Crystal & Symmetry & Functional & Volume [Å³/atom] \\
\hline
intermetallic Co$_2$Cu$_5$ & R-3m & optPBE-vdW & 11.8 \\
GePb$_5$C$_5$Sn & Pmm2 & PBEsol & 19.9 \\